Formula & Space group & System & Functional & Remark & Net p spin on the atom (in its PAW sphere) [electrons] \\
\hline
monoclinic O$_{2}$Zr & P2$_{1}$/c, #14 & cobalt substituting for zirconium (Co$_{Zr}$), charge -2, spin 3/2, about C1 symmetry, nucleus: O with 2 Zr at 1.99 to 2.01 Å and 1 Co at 2.16 Å, 2.16 Å from the atom with the most spin & HSE06 & - & 0.030 \\
m-HfO$_{2}$ & - & lanthanum-zirconium pair (La$_{Hf}$–Zr$_{Hf}$), charge +1, spin 1, about C1 symmetry, nucleus: O with 2 Hf at 2.05 to 2.11 Å, 1 O at 2.10 Å and 1 La at 2.34 Å, 3.36 Å from the atom with the most spin & HSE06 & - & 0.428 \\
GaN & - & platinum substituting for gallium (Pt$_{Ga}$), charge -1, spin 1, about C3v symmetry, nucleus: N with 4 Ga at 1.93 to 1.96 Å, 4.96 Å from the atom with the most spin, mean of 6 alike & HSE06 & - & 0.006 \\
corundum (Al$_{2}$O$_{3}$) & - & mercury substituting for aluminum (Hg$_{Al}$), charge 0, spin 1/2, about C1 symmetry, nucleus: O with 3 Al at 1.80 to 1.92 Å and 1 Hg at 2.09 Å, 2.83 Å from the atom with the most spin & HSE06 & - & 0.033 \\
AlN & - & nickel substituting for aluminum (Ni$_{Al}$), charge -1, spin 1, about Cs symmetry, nucleus: N with 3 Al at 1.85 Å and 1 Ni at 2.03 Å, 2.03 Å from the atom with the most spin & HSE06 & - & 0.039 \\
HfZrO4 & Pc & N on O's site next to Si on Hf's site, polar orthorhombic phase, Hf and Zr in alternate (001) planes, charge 0, spin 1/2, on the O site with 2 Hf and 1 Zr at a mean 2.11 Å, about C1 symmetry, nucleus: O with 2 Zr at 2.11 to 2.34 Å and 2 Hf at 2.15 to 2.22 Å, 2.9 Å from the atom with the most spin & HSE06 & this charge is never the stable one & 0.013 \\